Q: What does LAK on r²SCAN geometries give for crystalline Si3Ge (P-4m2) with 3.8×10²⁰ cm⁻³ of Sb impurities at 3.12% Ge-site occupancy (ordered alloy, periodic array of neutral dopants, at the undoped r2SCAN lattice, no spin-orbit coupling) (remark: not checked against measurements)?
A: The εF − εc for rigid undoped-host bands at matched electron concentration is 0.268 eV and the Fermi-level DOS of the undoped crystal in the rigid-band approximation (RBA) at the same electron density n is 3.2e+21 per eV per cm³.

Q: What does DFT-r2SCAN give for As-substituted 3C-SiC (F-43m) at a doping level of 1.5×10²¹ atoms/cm³ (3.12% of Si lattice positions) (periodic array of neutral dopants, at the undoped r2SCAN lattice, no spin-orbit coupling) (remark: not checked against measurements)?
A: The εF − εc for the undoped host with a jellium background at matched electron concentration is 0.644 eV.